Calculations on Ti2CSn MAX phase (space group P63/mmc) (-2% uniaxial strain along [0001]) with DFT (r2SCAN) yield a near-Fermi-level density of states (DOS, window half-width ≈ 0.2 eV) of 0.420 states/eV per atom, an energy relative to the unstrained structure of 4.820 meV per atom and a stress along the uniaxial loading direction (positive for tension) of -5.239 GPa.

With DFT (r2SCAN), we obtain for TiWN (space group P3m1) a near-Fermi-level density of states (DOS, window half-width ≈ 0.2 eV) of 0.415 states/eV per atom, a mean Fermi velocity ⟨v$_F$⟩ of 5.466 10⁵ m/s, a VRH shear modulus G of 139.8 GPa, a Young's modulus (Voigt–Reuss–Hill average) of 358.8 GPa, an elastic stiffness constant C$_{11}$ of 487.2 GPa and an elastic stiffness constant C$_{12}$ of 131.3 GPa.